Calculated properties

When La3PSe2 (Immm) is calculated with LDA, the calculated E_gap is 0.00 eV. When Pt_Rh× in Ca-Rh-Pt compound Ca₆RhPt (#163) (32-atom cell) is calculated with vdW-DF-cx, the DOS near EF (about ±0.4 eV) is 0.526 states/eV per atom. We ran HSE06 on As_P in Nb₅B₂P (#69) (1 in 4) and found that its substitution energy E_sub is 0.82 eV. We ran r2SCAN on Cu_Pd in strontium palladium bismuth oxide SrPdBi₂O₆ (#146) (1 in 4) and found that its net μ_spin per cell is 3 Bohr magnetons and its maximum site-projected spin moment is 0.980 Bohr magnetons. We ran r2SCAN on Pbᵢ× in ordered PbSe₀.₇₅Te₀.₂₅ (#65) (32-atom cell, from the pure elements) and found that its E_form is 2.40 eV. When the (010) surface of Ag3O4 (P21/c) (9.2 Å film) is calculated with PBEsol, the DOS near EF (about ±0.2 eV) is 0.594 states/eV per atom. We ran GFN1-xTB (tight binding) on CGe₃ (#59) and found that its DOS near EF (about ±0.4 eV) is 0.052 states/eV per atom, its Voigt–Reuss–Hill shear modulus is 48.82 GPa, its Young's modulus (Voigt–Reuss–Hill average) is 125.5 GPa, its highest Γ-point phonon frequency of the simulation cell is 529.9 cm^-1, its Poisson's ratio from the Hill-averaged bulk and shear moduli is 0.286 and its estimated Vickers hardness (empirical correlation) is 7.372 GPa. When a (101̄1)-oriented surface of scandium hafnium nitride Sc₂Hf₃N₄ (#164) (5.4 Å film) is calculated with HSE06 (remark: doubtful: it includes the strain energy of another functional's geometry), the surface formation energy is 2.30 J/m2. When V_Ni× (site 4 of 4) in Pd-Ni compound Pd₃Ni₇ (#12) (30-atom cell) is calculated with r2SCAN (remark: doubtful: the k-mesh, or the interpolation on it, may be too coarse), the net μ_spin per cell is 18.72 Bohr magnetons. When a sheet of HRhS₂ (#31) (1 layer) is calculated with rVV10, the calculated E_gap is 0.61 eV. We ran MACE-MPA-0+D3(BJ) (machine-learned potential) on Sb_Te (site 2 of 4) in Cd₃STe₂ (#1) (1 in 8) and found that its substitution energy E_sub is 1.30 eV. We ran HSE06 on V_Zr× (next to 8 Rh) in Zr-Ru-Rh compound Zr₃RuRh₂ (#123) (24-atom cell, from the pure elements) (remark: doubtful: it includes the strain energy of another functional's geometry) and found that its E_form is 2.14 eV. We ran PBEsol on Hf₄GaGeC₂ (#187) and found that its DOS near EF (about ±0.2 eV) is 0.326 states/eV per atom, its Voigt–Reuss–Hill shear modulus is 108.7 GPa, its Young's modulus (Voigt–Reuss–Hill average) is 265.3 GPa, its C11 is 302.3 GPa, its C12 is 80.45 GPa and its C13 is 94.26 GPa. When Bi_Se in MgCd₂SSe₂ (#36) (1 in 12) is calculated with HSE06, the lattice constant a is 12.76 angstrom, the lattice parameter b is 7.376 angstrom, the unit cell dimension c is 6.956 angstrom, the average of the 4 shortest interatomic distances from the doping site is 2.869 angstrom and the lattice volume change on a per-atom basis is 1.819 %. When a (11-20) film of Ba-Ag-Al compound BaAg₂Al (about 11 Å thick (on the ordered crystal's own axes)) is calculated with BEEF-vdW, the DOS near EF (about ±0.2 eV) is 0.772 states/eV per atom. When the Mn-Co compound MnCo₄ (#87) is calculated with PBEsol (remark: doubtful), the volume is 10.3 Å3/atom.